First-principles data

Hf on Al's site near the interface of amorphous HfO2 on amorphous Al2O3 (2.1 Å into the amorphous Al2O3 from interface 1, at a site bonded to 5 O) was studied in hybrid DFT (HSE06) (remark: one site in one model), where its total spin magnetization in charge state 0 equals 1 Bohr magnetons, its nearest-neighbor distance of the Hf atom, to O, charge state 0 equals 2.015 Å, its q_IAO(Hf), charge state 0 equals 1.41 e and its largest Hirshfeld-projected spin on any one atom, an Hf atom, charge state 0 equals 0.43 Bohr magnetons.

Within HSE06-D3(BJ) on r2SCAN+rVV10 geometries, a single B atom on a freestanding 1H-WS2 monolayer with one S vacancy in the top surface (at the transition state for passing through) (remark: bonds of the sheet break open) is found to have a total magnetic moment of 1 Bohr magnetons and a calculated E_gap(Γ) for a sheet supercell of 80 atoms of 1.17 eV.

Within hybrid DFT (HSE06), interstitial H close to the interface of a nitrided SiO2 layer on 4H-SiC(11-20) (3.7 Å into the 4H-SiC from interface 1, bonded to 1 C + 1 Si at charge +1, bonded to 3 Si at charge -1) (remark: one site in one model) is found to have a total spin magnetization in charge state -1 of 0.00 Bohr magnetons, a nearest-neighbor distance of the H atom, to Si, charge state -1 of 1.748 Å and a q_IAO(H), charge state -1 of -0.29 e.

Within hybrid DFT (HSE06), hydrogen interstitial close to the amorphous Y2O3/amorphous SiO2 interface (5.6 Å into the amorphous Y2O3 from interface 2, bonded to 1 O + 1 Y at charge +1, bonded to 4 Y at charge -2) (remark: one site in one model; its depth differs with its charge) is found to have a total spin magnetization in charge state -2 of 1 Bohr magnetons, a nearest-neighbor distance of the H atom, to Y, charge state -2 of 2.108 Å, a q_IAO(H), charge state -2 of -0.26 e and a largest Hirshfeld-projected spin on any one atom, an Y atom, charge state -2 of 0.27 Bohr magnetons.